DFT results

Crystal & System & Functional & Remark & Result \\
\hline
solid Cu3(C9H24N3Si2)2(hmds) (C9H24N3Si2 has SMILES CN(C)C(=N[Si](C)(C)C)[N-][Si](C)(C)C) & molecular crystal, space group C2/c, 2 formula units per primitive cell & r2SCAN-D4//rev-vdW-DF2 & the same calculation in rev-vdW-DF2 missed its lab check on differences between like compounds & static sublimation energy without vibrational contributions 154.0 kJ mol⁻¹; Δ_subH at 298 K 152.1 kJ mol⁻¹; D4 dispersion contribution to the static sublimation energy 118.5 kJ mol⁻¹ \\
solid Cr(C7H5F3)(C7H5N) (C7H5F3 has SMILES FC(F)(F)c1ccccc1, C7H5N has SMILES N#Cc1ccccc1) & P21/c molecular crystal with 4 formula units in the primitive unit cell & r2SCAN-D4//rev-vdW-DF2 & the same calculation in rev-vdW-DF2 missed its lab check on differences between like compounds & static sublimation energy without vibrational contributions 106.0 kJ mol⁻¹; Δ_subH at 298 K 100.7 kJ mol⁻¹; D4 dispersion contribution to the static sublimation energy 57.3 kJ mol⁻¹ \\
solid Fe(C5H3BrI)(C5H5) (C5H3BrI has SMILES Brc1c[cH-]cc1I) & molecules packed in space group P212121, Z(primitive) = 4 & r2SCAN+rVV10//rev-vdW-DF2 & the same calculation in rev-vdW-DF2 missed its lab check on differences between like compounds & static sublimation energy without vibrational contributions 101.9 kJ mol⁻¹; Δ_subH at 298 K 97.5 kJ mol⁻¹ \\
solid Mg(C6H8B)2 (C6H8B has SMILES CB1C=C[CH-]C=C1) & P21/c molecular crystal with 2 formula units in the primitive unit cell & rev-vdW-DF2 & this method missed its lab check on differences between like compounds; this functional's sublimation energies depend on the pseudopotentials & static sublimation energy without vibrational contributions 99.3 kJ mol⁻¹; Δ_subH at 298 K 93.5 kJ mol⁻¹; energy cost of breaking up the lattice into free molecules without geometry relaxation 101.0 kJ mol⁻¹; energy of the gas-phase optimised molecule relative to the isolated molecule in its crystal conformation -1.8 kJ mol⁻¹ \\
solid Ga(CNtBu)(tBu)3 & P21/c molecular crystal with 8 formula units in the primitive unit cell & rev-vdW-DF2 & this method missed its lab check on differences between like compounds; this functional's sublimation energies depend on the pseudopotentials & static sublimation energy without vibrational contributions 115.5 kJ mol⁻¹; Δ_subH at 298 K (approximated by static Δ_subE − 2RT) 110.6 kJ mol⁻¹; energy cost of breaking up the lattice into free molecules without geometry relaxation 117.8 kJ mol⁻¹; energy of the gas-phase optimised molecule relative to the isolated molecule in its crystal conformation -2.3 kJ mol⁻¹ \\
sublimation Zr2(C7H17N2O)2(OEt)6(s) → Zr2(C7H17N2O)2(OEt)6(g) (C7H17N2O has SMILES CN(C)CC([O-])CN(C)C) & ordered P-1 representation of a disordered molecular crystal, 2-formula-unit primitive cell, hypothetically packed as in the analogous Ti compound & r2SCAN+rVV10//rev-vdW-DF2 & the same calculation in rev-vdW-DF2 missed its lab check on differences between like compounds & static sublimation energy without vibrational contributions 203.6 kJ mol⁻¹; Δ_subH at 298 K (approximated by static Δ_subE − 2RT) 198.7 kJ mol⁻¹ \\
solid Ga(C8H13O3)3 (C8H13O3 has SMILES CC([O-])=CC(=O)OC(C)(C)C) & molecular crystal, SG P21/c, 4 f.u./primitive cell, hypothetical packing modeled on the Al analog & PBE0-D4//rev-vdW-DF2 & the same calculation in rev-vdW-DF2 missed its lab check on differences between like compounds & static sublimation energy without vibrational contributions 137.0 kJ mol⁻¹; Δ_subH at 298 K (approximated by static Δ_subE − 2RT) 132.1 kJ mol⁻¹; D4 dispersion contribution to the static sublimation energy 169.7 kJ mol⁻¹ \\
solid Sr(C2H12B2N)2(dme) (C2H12B2N has SMILES [BH3-][N+]([BH3-])(C)C) & molecular crystal, SG P-1, 4 f.u./primitive cell, hypothetical packing modeled on the Ca analog & PBE0-D4//rev-vdW-DF2 & the same calculation in rev-vdW-DF2 missed its lab check on differences between like compounds & static sublimation energy without vibrational contributions 110.0 kJ mol⁻¹; Δ_subH at 298 K (approximated by static Δ_subE − 2RT) 105.0 kJ mol⁻¹; D4 dispersion contribution to the static sublimation energy 97.3 kJ mol⁻¹ \\
the sublimation 1/2 Ga2(C6H14NO)2(Me)4(s) → GaC8H20NO(g) (C6H14NO has SMILES CC(C)N([O-])C(C)C) & molecular crystal, space group P-1, 1 formula unit per primitive cell, hypothetical packing copied from the Al analogue & PBE0-D4//rev-vdW-DF2 & the same calculation in rev-vdW-DF2 missed its lab check on differences between like compounds & static sublimation energy without vibrational contributions 135.9 kJ mol⁻¹; Δ_subH at 298 K 129.4 kJ mol⁻¹ \\
solid Cu3(C11H24N3)2(NMe2) (C11H24N3 has SMILES CN(C)C(=NC(C)(C)C)[N-]C(C)(C)C) & P21/c molecular crystal with 4 formula units in the primitive unit cell & PBE0-D4//rev-vdW-DF2 & the same calculation in rev-vdW-DF2 missed its lab check on differences between like compounds & static sublimation energy without vibrational contributions 123.6 kJ mol⁻¹; Δ_subH at 298 K (approximated by static Δ_subE − 2RT) 118.6 kJ mol⁻¹; D4 dispersion contribution to the static sublimation energy 155.1 kJ mol⁻¹ \\
the sublimation Ti2(C11H17)2F6(s) → Ti2(C11H17)2F6(g) (C11H17 has SMILES CCc1c(C)c(C)[c-](C)c1C) & molecular crystal, space group P21/c, 8 formula units per primitive cell & PBE0-D4//rev-vdW-DF2 & the same calculation in rev-vdW-DF2 missed its lab check on differences between like compounds & static sublimation energy without vibrational contributions 129.2 kJ mol⁻¹; Δ_subH at 298 K (approximated by static Δ_subE − 2RT) 124.3 kJ mol⁻¹; D4 dispersion contribution to the static sublimation energy 134.0 kJ mol⁻¹ \\
sublimation 1/2 Y2(C2H12B2N)6(s) → YB6C6H36N3(g) (C2H12B2N has SMILES [BH3-][N+]([BH3-])(C)C) & molecular crystal (Pna21, 4 f.u. per primitive cell) & PBE0-D4//rev-vdW-DF2 & the same calculation in rev-vdW-DF2 missed its lab check on differences between like compounds & static sublimation energy without vibrational contributions 101.1 kJ mol⁻¹; Δ_subH at 298 K (approximated by static Δ_subE − 2RT) 96.2 kJ mol⁻¹ \\
solid Lu(C12H22NO2)3 (C12H22NO2 has SMILES CCC(C=C([O-])C(C)(C)C)=NCCOC) & molecular crystal, SG P21/c, 4 f.u./primitive cell, hypothetical packing modeled on the Er analog & r2SCAN-D4//rev-vdW-DF2 & the same calculation in rev-vdW-DF2 missed its lab check on differences between like compounds & static sublimation energy without vibrational contributions 166.6 kJ mol⁻¹; Δ_subH at 298 K (approximated by static Δ_subE − 2RT) 161.6 kJ mol⁻¹; D4 dispersion contribution to the static sublimation energy 122.7 kJ mol⁻¹ \\
sublimation 1/4 Zn4(C5H9O2)4(Et)4(s) → ZnC7H14O2(g) (C5H9O2 has SMILES [O-]CC1CCCO1) & I41/a molecular crystal with 2 formula units in the primitive unit cell & r2SCAN+rVV10//rev-vdW-DF2 & the same calculation in rev-vdW-DF2 missed its lab check on differences between like compounds & static sublimation energy without vibrational contributions 151.5 kJ mol⁻¹; Δ_subH at 298 K 148.4 kJ mol⁻¹ \\
solid C4H14B2Cl6N2Si2 (SMILES C[Si](C)(Cl)[NH+]1[B-](Cl)(Cl)[NH+]([Si](C)(C)Cl)[B-]1(Cl)Cl) & molecular crystal of Pbca symmetry, primitive cell containing 4 formula units & r2SCAN+rVV10//rev-vdW-DF2 & the same calculation in rev-vdW-DF2 missed its lab check on differences between like compounds & static sublimation energy without vibrational contributions 119.5 kJ mol⁻¹; Δ_subH at 298 K 115.8 kJ mol⁻¹ \\